- Ni (space group Fm-3m), Ag on Ni's site next to a vacancy of Ni, in the lowest form on its migration path: PBEsol local magnetic moment on the solute atom 0.0 μB, change in total magnetic moment due to the defect -1.4 μB